ZrSi2 (C2/c, #15), substitutional Mo on the Zr site (Mo(Zr)), sublattice concentration 1/10; PET-OMat-S (machine-learned potential); substitution energy E_sub: 1.7 eV
In2SrP2 (P63/mmc, #194), substitutional La on the Sr site (La(Sr)), sublattice concentration 1/6; PBE; substitution energy E_sub: 0.2 eV
Pb2SeTe (R-3m), Al substituting for Pb, 1 in 14; PBEsol (remark: doubtful); substitution energy E_sub: 0.6 eV
Pb2Pd (I4/mcm, #140), substitutional Ni on the Pd site (Ni(Pd)), sublattice concentration 1/8; MACE-MPA-0 (machine-learned potential); substitution energy E_sub: 1.0 eV
2H-WS2 (P63/mmc), Fe substituting for W, 1 in 8; PBE (remark: doubtful: it includes the strain energy of another functional's geometry); substitution energy E_sub: 2.8 eV
SnSi2 (Cm, #8), substitutional In on the Sn site (In(Sn)) (site 3 of 4), sublattice concentration 1/12; SevenNet-l3i5 (machine-learned potential); substitution energy E_sub: 0.1 eV
In2Sc3N5 (Immm, #71), substitutional Sn on the Sc site (Sn(Sc)) (site 1 of 2), sublattice concentration 1/9; LDA; substitution energy E_sub: 5.5 eV
cubic SrTiO3 (Pm-3m), Bi substituting for Sr, 1 in 8; PBE (remark: doubtful: it includes the strain energy of another functional's geometry); substitution energy E_sub: 5.6 eV
ZnMgO2 (R-3m, #166), substitutional Cu on the Mg site (Cu(Mg)), -1.6% biaxial strain in the (0001) plane (cubic {111}), 1 in 7 substituted; PBE; substitution energy E_sub: 5.0 eV
Nb3B2 (P4/mbm), C substituting for B, 1 in 12; MACE-MPA-0 (machine-learned potential); substitution energy E_sub: 1.3 eV
Ir2Sr (Fd-3m, #227), substitutional Au on the Ir site (Au(Ir)), sublattice concentration 1/16; PBE; substitution energy E_sub: -0.7 eV
Zn3Li (P63/mmc, #194), substitutional Cu on the Li site (Cu(Li)), sublattice concentration 1/6; r²SCAN (remark: doubtful); substitution energy E_sub: 0.4 eV